First-principles data

Within rev-vdW-DF2//r2SCAN+rVV10, the reaction CCTBA → Co2(CO)5(C6H10)* + CO* (CCTBA = dicobalt hexacarbonyl tert-butylacetylene) at a full inhibitor layer of aniline (bound by aniline → C6H6N* + ½ H2; 1.9 per nm²) on clean Ru(0001) (1.57 nm² surface unit cell) (remark: not checked against measurements; other bonds change too) is found to have a reaction energy (from the separated reactants to the adsorbed products) of -3.94 eV.
Within r2SCAN+rVV10, the reaction O-[C10H23Si]* + MoO2Cl2 → O-MoOCl2(O[C10H23Si])* at a full inhibitor layer of (dimethylamino)dimethyl(octyl)silane (bound by SiMe2(nOct)(NMe2) + H* → SiC10H23* + C2H7N; 2.8 per nm²), less one molecule per cell, on a-SiO2 with an OH site density of 4.1 sites/nm² (1.45 nm² surface unit cell) (remark: one patch of a glass that a learned potential made; the reference layer relaxed to a lower form; the slab has a lower form) is found to have a Bader charge of the reacting Si atom at the transition state of 2.96 e and a Bader charge of the reacting Mo atom at the transition state of 2.53 e.
The reaction O-H* + HfCp(OMe)3 → O-Hf(OMe)3* + CpH (HfCp(OMe)3 = (cyclopentadienyl)trimethoxohafnium) at a full inhibitor layer of butanethiol (bound by BuSH + OH* → C4H9S* + H2O; 3.3 per nm²) on a-HfO2 with an OH site density of 6.7 sites/nm² (1.19 nm² surface unit cell) was studied in optB88-vdW//r2SCAN+rVV10 (remark: not checked against measurements; one patch of a glass that a learned potential made), where its transition-state energy (relative to the separated reactants) equals 0.38 eV, its activation barrier (from the adsorbed state) equals 1.34 eV, its shift of the transition-state energy by the inhibitor (inhibited less uninhibited surface, each at its best site) equals 2.01 eV, its reaction energy (from the separated reactants to the adsorbed products) equals -0.27 eV and its reaction energy (from the separated reactants to the separated products) equals 0.36 eV.
Mo(CO)6 adsorbed on a full inhibitor layer of CF3COOH (bound by CF3COOH → C2O2F3* + ½ H2; 5.6 per nm²) on bare TiN(100) slab (1.78 nm² surface unit cell) was studied in optB88-vdW//r2SCAN+rVV10 (remark: not checked against measurements), where its molecular adsorption energy (negative if bound) equals -0.45 eV.
The reaction Ge-H* + Ru(EtCp)2 → Ge-Ru(EtCp)* + EtCpH (Ru(EtCp)2 = bis(ethylcyclopentadienyl)ruthenium) at a full inhibitor layer of (dimethylamino)trimethylsilane (bound by SiMe3(NMe2) + H* → SiC3H9* + C2H7N; 3.3 per nm²) on Si0.5Ge0.5(100), with OH on each dimer's Si and H on its Ge, on alternate sides of the row (1.22 nm² cell, gas at 10 Pa) was studied in transition-state theory on optB88-vdW//r2SCAN+rVV10 (remark: not checked against measurements; a structure isn't fully relaxed; from a constrained structure, not a true saddle; one random arrangement of the alloy; the final products' energy is unknown; with estimated vibrations), where its log10 of the net rate per site in s⁻¹, ignoring competing reactions (150 °C) equals -70.9, its log10 of the net rate per site in s⁻¹, ignoring competing reactions (250 °C) equals -57.5 and its log10 of the net rate per site in s⁻¹, ignoring competing reactions (350 °C) equals -48.4.
Within optB88-vdW//r2SCAN+rVV10, Si2Cl6 adsorbed on a full inhibitor layer of aniline (bound by aniline → C6H6N* + ½ H2; 5.4 per nm²) on bare Cu(111) (1.48 nm² cell) (remark: not checked against measurements) is found to have a molecular adsorption energy (negative if bound) of -0.50 eV.
The reaction Ru(tmm)(CO)3 → C7H5O3Ru* + H* (by C-H scission; Ru(tmm)(CO)3 = tricarbonyl(trimethylenemethane)ruthenium) at a full inhibitor layer of ethanol (bound by EtOH → C2H5O* + ½ H2; 6.7 per nm²) on bare W(110) (1.48 nm² cell, gas at 10 Pa) was studied in transition-state theory on r2SCAN+rVV10 (remark: not checked against measurements; assumes that the H is carried off; from a constrained structure, not a true saddle; the inhibitors move aside, over an unknown barrier; the top may be a constrained point on the way into the layer; with estimated vibrations), where its log10 of the net rate per site in s⁻¹, ignoring competing reactions (150 °C) equals -31.7, its log10 of the net rate per site in s⁻¹, ignoring competing reactions (250 °C) equals -26.3 and its log10 of the net rate per site in s⁻¹, ignoring competing reactions (350 °C) equals -22.6.